Formula	Space group	Method	Remark	Total-energy difference E − E(ordered Pmma) [meV/atom]
TaSbO5	Pmmm	LDA	doubtful: it includes the strain energy of another functional's geometry	17.12
ZrNbN2	Pmmn	rev-vdW-DF2	doubtful: it includes the strain energy of another functional's geometry	-34.40
zinc-blende Si0.5Ge0.5	F-43m	WC	doubtful: it includes the strain energy of another functional's geometry	8.286
ordered Ta0.5Nb0.5N	Pmmn	MACE-MPA-0 (machine-learned potential)	-	-10.12